First-principles data

Compound; Space group; expt.; Method; Result
Ag2InGaSSe3; P1; -; r2SCAN; "cell parameter a 5.963 Å; lattice parameter b 6.061 Å; c 7.045 Å; D_calc 5.449 g cm⁻³; average nearest-neighbour interatomic distance 2.427 Å"
Cu2ZrP2; P-3m1; -; r2SCAN; "cell parameter a 3.801 Å; c 6.157 Å; D_calc 6.042 g cm⁻³; average nearest-neighbour interatomic distance 2.373 Å"
SeS; P1; SeS (phase not stated): density = 3.2 g/cm³; HSE06+D3; "cell parameter a 4.603 Å; lattice parameter b 4.643 Å; c 9.235 Å; D_calc 3.183 g cm⁻³; average nearest-neighbour interatomic distance 2.145 Å; d_min(S–first shell) 2.031 Å"
Ba2SrCaO4; P2/m; -; r2SCAN; "cell parameter a 6.422 Å; lattice parameter b 3.711 Å; c 6.491 Å; D_calc 5.301 g cm⁻³; average nearest-neighbour interatomic distance 2.579 Å; β (conventional cell) 109.2 degrees"